Computed values

crystal, case, method, remark, result
amorphous HfO2 with 6.7 OH per nm², "reaction O-H* + Ru(EtCp)2 → O-Ru(EtCp)* + EtCpH (Ru(EtCp)2 = bis(ethylcyclopentadienyl)ruthenium) at a full inhibitor layer of 3-hexyne (bound by hexyne + H* → C6H11*; 2.5 per nm²), less one molecule per cell,, 1.19 nm² cell", optB88-vdW//r2SCAN+rVV10, not checked against measurements; one patch of a glass that a learned potential made, "reaction energy from the separated reactants to the adsorbed products 0.92 eV; ΔE, separated reactants → separated products 1.60 eV"
a-InGaZnO4 at a low density of 5.24 g/cm³, "O atom (bonded to 2 In and 2 Zn; 3.89 Å from the defect) at interstitial H (charge +1; as a hydroxyl; nearest metals In at 2.6 Å, Zn at 2.6 Å, Ga at 2.7 Å, In at 2.8 Å and Zn at 2.8 Å)", LAK on r2SCAN geometries, such values missed their lab check; a learned potential made the glass, nuclear quadrupole coupling constant C_Q of ¹⁷O -1.72 MHz